First-principles data

According to r2SCAN+rVV10 shifted to the HSE06 gap, C9H17B9FeO2 (P-1) has a RI at 589 nm (vibration direction 49° from a) of 1.81, a RI at 589 nm (37° from the c axis) of 1.84 and a refractive index at 589 nm in a direction 3° from the b axis of 1.93.

According to r2SCAN+rVV10 shifted to the HSE06 gap, Cs$_2$MgGeS$_4$ (Fddd) has a refractive index at 589 nm for light polarized along a of 2.03, a RI at 589 nm (along b) of 1.97 and a n (E ∥ c, λ = 589 nm) of 1.96.

At the r2SCAN shifted to the HSE06 gap level, Ca$_2$(CN$_2$)F$_2$ (P-3m1) shows a RI at 589 nm (polarization ⊥ c) of 1.57 and a n (E ∥ c, λ = 589 nm) of 1.94.

According to r2SCAN+rVV10 shifted to the HSE06 gap, Rb$_8$CmO$_6$ (P-1) has a refractive index at 589 nm in a direction 46° from the b axis of 1.89, a refractive index at 589 nm in a direction 58° from the b axis of 1.94 and a RI at 589 nm (vibration direction 27° from a) of 2.08.

Experiment gives PbTiO3 (P4mm) a refractive index of 2.793 (at 488 nm, in the basal plane, 298 K) and a refractive index of 2.5623 (at 1152 nm, along c, 298 K). According to r2SCAN shifted to the HSE06 gap, PbTiO$_3$ (Imma) has a refractive index at 589 nm for light polarized along a of 2.75, a RI at 589 nm (along b) of 2.76 and a n (E ∥ c, λ = 589 nm) of 2.76.

At the r2SCAN+U shifted to the HSE06 gap level, BaNdFe2O5 (Pmma) shows a refractive index at 589 nm for light polarized along a of 2.31, a RI at 589 nm (along b) of 2.27 and a n (E ∥ c, λ = 589 nm) of 2.26.

According to r2SCAN shifted to the HSE06 gap, Li2Ag(CO3)2 (P-1) has a RI at 589 nm (55° from the c axis) of 1.62, a RI at 589 nm (47° from the c axis) of 2.13 and a RI at 589 nm (vibration direction 31° from a) of 2.49.

In experiments on BeTe (F-43m), the refractive index is 2.65 (at 589 nm). At the r2SCAN+rVV10 shifted to the HSE06 gap level, BeTe (R-3m) shows a RI at 589 nm (polarization ⊥ c) of 2.75 and a n (E ∥ c, λ = 589 nm) of 2.69.